HfZrTaVTe8 [P2/m] was studied in LAK (remark: doubtful: it includes the strain energy of another functional's geometry), where its energy of mixing from HfZrTa2Te8 and HfZrV2Te8 in the P2/m structure equals -24.24 meV/atom.